| Formula | Space group | Case | Theory | Remark | Result |
|---|---|---|---|---|---|
| hexagonal gallium nitride | - | Ca–vacancy defect pair ($\mathrm{Ca_{Ga}}$–$\mathrm{Va_{Ga}}$), net spin 0 μB at charge 0 and 1 μB at charge -1 | DD-r2SCAN | a lower electronic state was found; such values missed their lab check | photon energy of vertical emission on electron capture at charge 0, if radiative 0.81 eV; vertical electron photoionization energy of the defect in charge state -1 2.83 eV; vertical optical emission energy, defect to valence band, charge -1 before capture 0.86 eV; vertical absorption energy for exciting a valence band electron to the defect at charge 0 2.89 eV |
| amorphous InGaZnO4 | - | reaction In-O + NH3 → In-NH2 + H-O of one molecule with one In-O bond, at one 2.19 Å bond picked as typical, with the attacked In bonded to 6 O, and the leaving O to 4 In at angles of 108°, 112° and 139° to the bond | transition-state theory on r2SCAN+rVV10 | not checked against measurements; a learned potential made the glass; the search is unsure in glasses with a metal; the attacked bond doesn't fully break; no tunnelling or back reaction | common logarithm of the rate constant in s⁻¹ at T = 400 °C, given a molecule neighboring the bond 5.4; log10 of the rate in s⁻¹, normalized per bond, at the equilibrium gas loading for 1 bar and 400 °C -12.4; common logarithm of the rate constant in s⁻¹ at T = 900 °C, given a molecule neighboring the bond 8.7; log10 of the rate in s⁻¹, normalized per bond, at the equilibrium gas loading for 1 bar and 900 °C -5.1 |
| polar orthorhombic HfO$_{2}$ (space group 29) with cation-site Be at 3.12% and compensating O vacancies on 1.56% of the O sublattice | - | (111) film at +2% biaxial strain, one quasi-random Hf31BeO63 cell | r2SCAN+rVV10 | - | average length of bonds to Be 1.562 Å |
| clean GaSb(110) | - | reaction Zn(C2H5)2(g) → ZnC2H5* + C2H5* (dissociative adsorption; ZnC2H5 goes to the Sb atom and C2H5 to the Ga atom) at two bonded surface atoms (bare Ga and bare Sb), 1.58 nm² cell | r2SCAN+rVV10 | - | d_Zn-Sb (new bond, final state) 2.52 Å; d_C-Ga (new bond, final state) 2.00 Å |
| non-crystalline In-Ga oxide of metal composition In:Ga = 1:2 | - | Ga atom (bonded to 4 O at 1.77 to 1.94 Å), defect-free, quenched sample 4 | LAK on r2SCAN geometries | such values missed their lab check; a learned potential made the glass | ⁷¹Ga QCC (C_Q) 22.4 MHz |
| nickel disilicide | #225 | fluorite-type structure, in tension along [111], other stresses relaxed | DFT (r2SCAN) | - | effective elastic modulus of the slowest sound wave at tensile strain ε = 17.5% 18.3 GPa; effective elastic modulus of the slowest sound wave at tensile strain ε = 25% 15.6 GPa |
| interstitial Fe atom in fluorinated silicate glass (SiOF) containing 7% F | - | mean over cells' lowest sites | r2SCAN+rVV10 on r2SCAN geometries | not checked against measurements; the glass is a bond-switching model | (+1/+2) charge transition level above the VBM 2.46 eV; (0/+1) charge transition level above the VBM 3.84 eV; (-1/0) charge transition level above the VBM 5.24 eV |
| antimonselite (antimony selenide) | - | C-for-Se substitution ($\mathrm{C_{Se}}$), on the 4c site with 3 Sb neighbours at a mean 2.87 Å | hybrid DFT (HSE06) | - | (+2/+4) charge transition level above the VBM 0.47 eV; (+2/+4) charge transition level below the CBM 0.98 eV; (-2/+2) charge transition level above the VBM 0.70 eV; (-2/+2) charge transition level below the CBM 0.74 eV |
| C | Fd-3m | Sn on C's site next to a vacancy of C, charge 0, spin 1, about D3d symmetry, nucleus: C with 4 C at 1.52 to 1.55 Å, 2.4 Å from the atom with the most spin, mean of 12 alike | DD-PBE0 on HSE06 geometries | - | isotropic ¹³C hyperfine coupling constant 4.59 MHz; b(¹³C) (where A∥ = a + 2b) 1.18 MHz; Voronoi spin population of the atom 0.016 electrons |
| interstitial H near the Al$_{2}$O$_{3}$/In-terminated InP(001) interface | - | 0.7 Å into the amorphous Al2O3 from interface 2, the lower cation-terminated (001) face of InP against Al2O3, bonded to 1 O at charge +1, bonded to 1 In at charge -1 | TASK | one site in one model; shallow levels aren't counted; includes a wider rearrangement of the stack; its depth differs with its charge | q(E$_{F}$ = E$_{VBM}$), InP 1 e; stable charge state at the CBM of InP -1 e |
| cristobalite-like germanium diselenide | #122 | Ti in an interstitial position ($\mathrm{Ti_{i}}$), with the pure elements as reservoirs | r2SCAN+rVV10 with HSE06 band edges | a lower state may be missing; not checked against measurements | formation energy with the Fermi level at midgap -0.34 eV; lowest-formation-energy charge state at midgap 1 e |
| S at the O site near the interface of a-HfO$_{2}$ on ML MoS$_{2}$ | - | 1.2 Å into the amorphous HfO2 from interface 1, at a site bonded to 3 Hf, Fermi level at the VBM of monolayer MoS2, against orthorhombic S8 and O2 molecules | HSE06+D3(BJ) | one site in one model; includes a wider rearrangement of the stack; not converged with the cell's size; not checked against measurements | E$_{f}$ (q = +6) -2.76 eV; E$_{f}$ (q = +4) -2.24 eV; E$_{f}$ (q = +3) -0.26 eV |
| diamond cubic Si | Fd-3m | Sb on Si's site next to interstitial C, net spin 0 μB at charge +1 and 1 μB at charge 0 | DD-r2SCAN | other motions may carry the capture; such barriers missed their lab check, and real ones can be far lower | E$_{b}$ (Marcus), electron capture, q = +1 0.30 eV |
| cobalt | #194 | in biaxial tension in (0001), equal strains in the plane, free along its normal | DFT (PBEsol) | - | M per 2-atom cell at ε$_{biax}$ = 10% 3.32 μ_B; M per 2-atom cell at ε$_{biax}$ = 12% 3.37 μ_B; M per 2-atom cell at ε$_{biax}$ = 14% 3.43 μ_B; M per 2-atom cell at ε$_{biax}$ = 16% 3.48 μ_B |
| Hf$_{0.5}$Zr$_{0.5}$O$_{2}$, polar orthorhombic Pca21 structure, O sublattice 1.56% vacant with no charge compensation | - | (111) film at -2% biaxial strain, one quasi-random Hf16Zr16O63 cell, uniform polarization reversal with oxygen crossing the cation planes, through Pbcm | r2SCAN+rVV10 | - | mean anion displacement between the two polarization states, relative to the cations 0.653 Å; effective anion charge averaged over the switching path -2.03 e |
| amorphous indium gallium zinc oxide with an atomic ratio of In:Ga:Zn = 3:1:1 | - | O atom (bonded to 2 In and 1 Ga; 3.24 Å from the defect) at an O vacancy with one H 2.9 Å away (charge -1; as H on metal; the missing O was bonded to 2 In, 1 Ga and 1 Zn; the metals nearest to the vacant site are In at 1.4 Å, Ga at 1.7 Å, In at 2.5 Å, Zn at 2.5 Å and In at 3.6 Å) | HSE06 on r2SCAN geometries | such values missed their lab check; a learned potential made the glass; metals trap two of the electrons, and in HSE06 such forms are almost never as stable as charge +1 | ¹⁷O quadrupole coupling C_Q (eQV_zz/h) 5.13 MHz |